Calculated properties

compound; space group; system; theory; theoretical largest energy gap near the Fermi level [eV]; theoretical E_LUMO − E_HOMO [eV]
Mg3Cd3S2Se4; No. 8; Br_Se center (site 2 of 4), 1 in 12; DFT-LDA; 1.308; 0.000